N2H4 on the pristine bixbyite In2O3 (111) surface, coverage 0.56 per nm², intact by RPBE-D3//r²SCAN+rVV10 -> E_slab+ads − E_slab − E_ads,free -1.23 eV